cubic Ir (Fm-3m, No. 225), 1/6[11-2](111) slip, 2% biaxial compressive strain in the plane by LDA on r2SCAN geometries (remark: not checked against measurements) -> unstable stacking fault energy γ_usf with relaxation only normal to the slip plane 733 mJ/m², generalised stacking fault energy at complete slip, with relaxation restricted to the normal direction 414 mJ/m²
a-InGaZnO (In:Ga:Zn = 10:1:1), O atom (of a hydroxyl; neighbours In at 2.23 Å (which has 6 O), In at 2.35 Å (6 O), In at 2.41 Å (6 O); H at 0.971 Å; 0.97 Å from the defect) at interstitial H (charge +1; as a hydroxyl; nearest metals In at 2.5 Å, In at 2.6 Å, In at 2.6 Å, In at 2.9 Å and In at 3.1 Å), convolved with a 1 eV broadening function, energies calibrated on the observed peak of ZnO by r2SCAN with half a core hole (remark: not checked against measurements; a learned potential made the glass) -> X-ray absorption cross-section σ at O K-edge peak 1 of 2 1.20 Mb, cross section at the 2nd of 2 maxima in the O K-edge NEXAFS 1.23 Mb